## Zr₄InN₃ [No. 194]
r2SCAN results
current spin polarization (I_maj − I_min)/(I_maj + I_min): 0.00 %
ωp,min over all directions: 2.42 eV
largest principal plasma frequency: 2.56 eV
ρλ figure of merit: 31.9 10⁻¹⁶ Ω m²
ρλ figure of merit along the optimum axis: 30.1 10⁻¹⁶ Ω m²
ρλ along the worst axis: 32.9 10⁻¹⁶ Ω m²

## Ta₅TiC₃ [No. 12]
r2SCAN results
current spin polarization (I_maj − I_min)/(I_maj + I_min): 0.00 %
ωp,min over all directions: 3.39 eV
largest principal plasma frequency: 5.01 eV
ρλ figure of merit: 14.3 10⁻¹⁶ Ω m²
ρλ figure of merit along the optimum axis: 9.9 10⁻¹⁶ Ω m²
ρλ along the worst axis: 20.2 10⁻¹⁶ Ω m²

## Ni₄MgSc₃ [No. 166]
r2SCAN results
current spin polarization (I_maj − I_min)/(I_maj + I_min): 0.00 %
ωp,min over all directions: 5.42 eV
largest principal plasma frequency: 5.50 eV
ρλ figure of merit: 8.9 10⁻¹⁶ Ω m²
ρλ figure of merit along the optimum axis: 8.8 10⁻¹⁶ Ω m²
ρλ along the worst axis: 9.1 10⁻¹⁶ Ω m²

## Ti2Ni3Si [P63/mmc]
r2SCAN results
current spin polarization (I_maj − I_min)/(I_maj + I_min): -15 %
ωp,min over all directions: 2.73 eV
largest principal plasma frequency: 4.11 eV
ρλ figure of merit: 12.5 10⁻¹⁶ Ω m²
ρλ figure of merit along the optimum axis: 8.9 10⁻¹⁶ Ω m²
ρλ along the worst axis: 15.7 10⁻¹⁶ Ω m²

## Cu₃Li₂Ge [No. 166]
r2SCAN results
current spin polarization (I_maj − I_min)/(I_maj + I_min): 0.00 %
ωp,min over all directions: 4.91 eV
largest principal plasma frequency: 7.88 eV
ρλ figure of merit: 10.8 10⁻¹⁶ Ω m²
ρλ figure of merit along the optimum axis: 6.8 10⁻¹⁶ Ω m²
ρλ along the worst axis: 15.2 10⁻¹⁶ Ω m²

## Y3C5 [P4/mmm]
r2SCAN results
current spin polarization (I_maj − I_min)/(I_maj + I_min): 0.00 %
ωp,min over all directions: 1.61 eV
largest principal plasma frequency: 3.04 eV
ρλ figure of merit: 37.4 10⁻¹⁶ Ω m²
ρλ figure of merit along the optimum axis: 28.8 10⁻¹⁶ Ω m²
ρλ along the worst axis: 92.7 10⁻¹⁶ Ω m²

## PtTa [No. 51]
r2SCAN results
current spin polarization (I_maj − I_min)/(I_maj + I_min): 0.00 %
ωp,min over all directions: 3.66 eV
largest principal plasma frequency: 6.71 eV
ρλ figure of merit: 12.2 10⁻¹⁶ Ω m²
ρλ figure of merit along the optimum axis: 7.3 10⁻¹⁶ Ω m²
ρλ along the worst axis: 21.7 10⁻¹⁶ Ω m²

## rock-salt hafnium(IV) carbide
r2SCAN results
current spin polarization (I_maj − I_min)/(I_maj + I_min): 0.00 %
ωp,min over all directions: 3.74 eV
largest principal plasma frequency: 3.74 eV
ρλ figure of merit: 27.8 10⁻¹⁶ Ω m²
ρλ figure of merit along the optimum axis: 27.8 10⁻¹⁶ Ω m²
ρλ along the worst axis: 27.8 10⁻¹⁶ Ω m²

## Heusler InZrPd₂
r2SCAN results
current spin polarization (I_maj − I_min)/(I_maj + I_min): 0.00 %
ωp,min over all directions: 4.42 eV
largest principal plasma frequency: 4.42 eV
ρλ figure of merit: 12.0 10⁻¹⁶ Ω m²
ρλ figure of merit along the optimum axis: 12.0 10⁻¹⁶ Ω m²
ρλ along the worst axis: 12.0 10⁻¹⁶ Ω m²

## GaIn₃Te₄ [No. 121]
r2SCAN+rVV10 results
current spin polarization (I_maj − I_min)/(I_maj + I_min): 0.00 %
√⟨v_F²⟩: 2.86 10⁵ m/s
ωp,min over all directions: 0.37 eV
ρλ figure of merit: 741.8 10⁻¹⁶ Ω m²
ρλ figure of merit along the optimum axis: 634.4 10⁻¹⁶ Ω m²
a-axis plasma frequency: 0.49 eV

## AlIn₅Mg₄ [No. 83]
r2SCAN results
current spin polarization (I_maj − I_min)/(I_maj + I_min): 0.00 %
ωp,min over all directions: 7.80 eV
largest principal plasma frequency: 7.80 eV
ρλ figure of merit: 10.1 10⁻¹⁶ Ω m²
ρλ figure of merit along the optimum axis: 10.0 10⁻¹⁶ Ω m²
ρλ along the worst axis: 10.3 10⁻¹⁶ Ω m²

## Ca2Ni2In [C2/c]
r2SCAN results
current spin polarization (I_maj − I_min)/(I_maj + I_min): 0.00 %
ωp,min over all directions: 2.35 eV
largest principal plasma frequency: 3.36 eV
ρλ figure of merit: 23.9 10⁻¹⁶ Ω m²
ρλ figure of merit along the optimum axis: 18.6 10⁻¹⁶ Ω m²
ρλ along the worst axis: 30.8 10⁻¹⁶ Ω m²